We ran rVV10 on triclinic C₁₀H₁₄O₄Pt (P1̄) (remark: doubtful) and found that its hole eff. mass (directional harmonic avg.) is 2.320 m0. When tetragonal BaCuPSe₄ (I4̄) is calculated with LAK, the hole eff. mass (directional harmonic avg.) is 0.872 m0.